First-principles data

Q: What does PBEsol+SOC give for Pt4VMnTa2 [Cmmm, #65] (remark: doubtful: it includes the strain energy of another functional's geometry)?
A: The formation energy referenced to the I4/mmm phases of TaMnPt2 and TaVPt2 is 12.64 meV/atom.